First-principles data

formula & method & remark & result \\
\hline
1L MoTe$_2$ in contact with Y(10$\bar{1}$0) & r2SCAN+rVV10 with HSE06 band edges & the sheet didn't stay whole; this method failed a lab check: a barrier's change between two contacts, against spectra & electron barrier 0.752 eV; hole barrier 0.624 eV \\
CdZnTe$_2$(100) [zincblende (110)] covered by cubic CdSe(110), coincidence cell 3 & r2SCAN+rVV10 & - & work of separation 0.30 J/m²; shortest distance across 2.67 Å; interface dipole 0.13 eV \\
P-3m1 Ge2Sb2Te5(0001) on P-3m1 La2O2Se(0001) & r2SCAN+rVV10 with HSE06 band edges & - & valence offset (film less substrate) 0.49 eV; conduction offset (film less substrate) -2.44 eV \\
LaBi(100) on top of WSe$_2$(0001) & r2SCAN+rVV10 with HSE06 band edges & this method failed a lab check: a barrier's change between two metals on one substrate & electron barrier 0.30 eV; hole barrier 1.11 eV \\
HfSe$_3$(001)/B$_6$P(10$\bar{1}$1) heterojunction & r2SCAN+rVV10 with HSE06 band edges & - & valence offset (film less substrate) 1.18 eV; conduction offset (film less substrate) -1.20 eV \\
largely disordered CdTl deposited on a-HfO$_2$, with 7 interfacial O atoms per nm² & r²SCAN & a learned potential made the glass; this method failed its lab check & effective work function 5.050 eV \\
C2/m TaSb2(10-1) on I4/mcm SrS2(100) & r2SCAN+rVV10 & - & shortest distance across 2.54 Å; interface dipole 0.56 eV \\
Al$_5$C$_3$N(0001)/Cu$_2$O(111) heterojunction & r2SCAN+rVV10 with HSE06 band edges & - & valence offset (film less substrate) -0.26 eV; conduction offset (film less substrate) 0.09 eV \\